With SevenNet-l3i5 (machine-learned potential), we obtain for TiAgKRbOF5 in Imm2 a formation energy from the elements of -2.72 eV per atom.

Calculations on AlZn2Ta in P4/mmm with r²SCAN yield a mean atomic volume of 14.9 Å^3/atom.

With PBEsol, we obtain for LiHSe (lithium hydrogen selenide) in Cc (uniaxial strain ∥ [001]: -1.6%) a frequency of the lowest Γ-point optical mode (negative values denote imaginary frequencies) of 75.08 cm^-1.

Calculations on InCoSi in P21/m (under biaxial strain of +3% in the (010) plane) with r²SCAN yield a near-Fermi-level density of states (DOS, window half-width ≈ 0.2 eV) of 0.514 states/eV per atom, a ΔE vs. the undeformed cell of 17.28 meV atom⁻¹ and an average in-plane normal stress (+ tensile, − compressive) of 5.599 GPa.